Simulation summary

Sc₃Sb₂Te (I4/mmm) / r2SCAN / shear modulus of elasticity 43 GPa / tensile modulus 106 GPa
La₄CO₃ (Cmmm) / r2SCAN+rVV10 / shear modulus of elasticity 66 GPa / tensile modulus 169 GPa